Calculated properties

| compound | symmetry | system | functional | remark | formation energy [eV] |
|---|---|---|---|---|---|
| B1 Ga1 P2 | P3m1, trigonal | neutral antisite B on the Ga sublattice (B_Ga) (site 1 of 2), 32 atoms per supercell, pure elements as reference | LDA | doubtful: it includes the strain energy of another functional's geometry | 0.00 |